nickel monoaluminide [Pm-3m, cubic], freestanding 0.72-nm-thick (100)-oriented thin film, 5 atomic layers, Al-terminated on both sides, ordered N adlayer of 6.1 atoms/nm² on the top surface, T = 300 K, transport along [011]
functional: RPBE on rescaled r2SCAN geometries
remark: not checked against measurements
width-normalised ballistic conductance for a chemical potential shift of -0.2 eV: 7.90 G₀/nm
width-normalised ballistic conductance for a chemical potential shift of -0.1 eV: 7.42 G₀/nm
width-normalised ballistic conductance for a chemical potential shift of +0.1 eV: 7.83 G₀/nm
width-normalised ballistic conductance for a chemical potential shift of +0.2 eV: 7.54 G₀/nm

tantalum arsenide [I4_1md, tetragonal], freestanding 1.12-nm-thick (112)-oriented thin film, Ta-terminated upper face, dissimilar lower face, 10 atomic layers, I ∥ [11-1] at 300 K
functional: RPBE on rescaled r2SCAN geometries
remark: not checked against measurements; functionals differ widely on its moments
ballistic Landauer conductance per width: 2.96 G₀/nm
ballistic electrical conductance divided by cross-section area: 0.202 ×10¹⁵ S/m²
ballistic conductance per unit area relative to bulk: 8.11
conductivity normalised by its bulk value at the same constant τ: 3.60
percentage of ballistic conductance carried by majority-spin electrons: 47 %

cobalt disilicide [Fm-3m, cubic], freestanding 1.88-nm-thick (110)-oriented thin film, [1-10] transport, 10 ML slab, 300 K
functional: DFT-r2SCAN
remark: not checked against measurements
width-normalised ballistic conductance for a chemical potential shift of -0.2 eV: 16.4 G₀/nm
width-normalised ballistic conductance for a chemical potential shift of -0.1 eV: 15.8 G₀/nm
width-normalised ballistic conductance for a chemical potential shift of +0.1 eV: 16.1 G₀/nm
width-normalised ballistic conductance for a chemical potential shift of +0.2 eV: 15.3 G₀/nm

ruthenium aluminide [Pm-3m, cubic], freestanding 1.94-nm-thick (100)-oriented thin film, 13 atomic layers, Al-terminated on both sides, T = 300 K, transport along [011]
functional: PBEsol on rescaled r2SCAN geometries
remark: not checked against measurements
width-normalised ballistic conductance for a chemical potential shift of -0.2 eV: 31.3 G₀/nm
width-normalised ballistic conductance for a chemical potential shift of -0.1 eV: 28.9 G₀/nm
width-normalised ballistic conductance for a chemical potential shift of +0.1 eV: 22.8 G₀/nm
width-normalised ballistic conductance for a chemical potential shift of +0.2 eV: 19.4 G₀/nm

tungsten [Im-3m, cubic], freestanding 0.67-nm-thick (110)-oriented thin film, 3 atomic layers thick, top surface covered by an ordered nitrogen overlayer at 7 atoms nm⁻², T = 300 K, current ∥ [001]
functional: PBEsol on rescaled r2SCAN geometries
remark: not checked against measurements
width-normalised ballistic conductance for a chemical potential shift of -0.2 eV: 8.44 G₀/nm
width-normalised ballistic conductance for a chemical potential shift of -0.1 eV: 9.12 G₀/nm
width-normalised ballistic conductance for a chemical potential shift of +0.1 eV: 6.99 G₀/nm
width-normalised ballistic conductance for a chemical potential shift of +0.2 eV: 6.82 G₀/nm

iridium [Fm-3m, cubic], freestanding 1.11-nm-thick (111)-oriented thin film, [1-21] transport, 5 ML slab, 300 K
functional: DFT-r2SCAN
remark: not checked against measurements; its moments are unsure
width-normalised ballistic conductance for a chemical potential shift of -0.2 eV: 25.7 G₀/nm
width-normalised ballistic conductance for a chemical potential shift of -0.1 eV: 26.0 G₀/nm
width-normalised ballistic conductance for a chemical potential shift of +0.1 eV: 25.1 G₀/nm
width-normalised ballistic conductance for a chemical potential shift of +0.2 eV: 23.7 G₀/nm

cobalt [P6_3/mmc, hexagonal], freestanding 0.99-nm-thick (0001)-oriented thin film, [11-20] transport, 5 ML slab, 300 K
functional: RPBE on rescaled PBEsol geometries
remark: not checked against measurements; a lower magnetic state may have been missed
width-normalised ballistic conductance for a chemical potential shift of -0.2 eV: 14.8 G₀/nm
width-normalised ballistic conductance for a chemical potential shift of -0.1 eV: 15.7 G₀/nm
width-normalised ballistic conductance for a chemical potential shift of +0.1 eV: 15.3 G₀/nm
width-normalised ballistic conductance for a chemical potential shift of +0.2 eV: 15.5 G₀/nm

scandium trialuminide [Pm-3m, cubic], freestanding 1.18-nm-thick (111)-oriented thin film, [10-1] transport, 5 ML slab, 300 K
functional: DFT-r2SCAN
remark: not checked against measurements
width-normalised ballistic conductance for a chemical potential shift of -0.2 eV: 5.56 G₀/nm
width-normalised ballistic conductance for a chemical potential shift of -0.1 eV: 5.03 G₀/nm
width-normalised ballistic conductance for a chemical potential shift of +0.1 eV: 5.77 G₀/nm
width-normalised ballistic conductance for a chemical potential shift of +0.2 eV: 6.43 G₀/nm